Computed values

Q: What does rev-vdW-DF2 give for the band of the antisymmetric deformation of SiH3 bonded to O (2 modes per cell) at the reacting site after the step Hf-O-H* + SiH3(NiPr2) → Hf-O-SiH3* + HNiPr2 (earlier: HfCl4 binds at O-H and loses Cl as HCl, then H2O replaces the grafted group's Cl with OH, releasing HCl (three times)) on α-cristobalite SiO2(101) with 4.9 single silanols per nm² (1.6 nm² cell) (remark: not checked against measurements; the product may have lower forms)?
A: The infrared intensity (per cell, field normal to the surface) is 3.0 km/mol.

Q: What does PBEsol give for the band of the bend of SiH bonded to three Si (6 modes per cell) at the reacting site before the step Si-H* + SiMe3(NMe2) → Si-SiMe3* + HNMe2 on Si(110) with 100% of its topmost atoms present as Si–H (one H each) (slab model with a cell area of 1.3 nm²) (remark: not checked against measurements; rough, from few k-points)?
A: The infrared intensity (per cell, summed over both in-plane directions) is 1600 km/mol.

Q: What does r²SCAN+rVV10 give for the band of the symmetric N-C stretch of CH3 bonded to N (mixed with the rock of CH3 bonded to N; one mode per cell) at the reacting site after the step N-H* + SiMe3(NMe2) → N-SiMe2(NMe2)* + CH4 on β-Si3N4(0001) covered with NH2 (6.0 nm⁻²) and NH (6.0 nm⁻²) (slab model with a cell area of 1.5 nm²) (remark: not checked against measurements; the product may have lower forms)?
A: The infrared intensity (per cell, field normal to the surface) is 9.5 km/mol.

Task: estimate the PBEsol result for the band of the rock of CH2 bonded to C and S (mixed with the rock of CH3 bonded to C; one mode per cell) at the reacting site after the step OH* + EtSH → SEt* + H2O on hydroxylated (-111) surface of monoclinic HfO2 with 2.3 terminal OH/nm² and 2.3 bridging OH/nm² (slab model with a cell area of 1.3 nm²) (remark: not checked against measurements; the product may have lower forms).
Answer: infrared intensity (per cell, field normal to the surface) 2.8 km/mol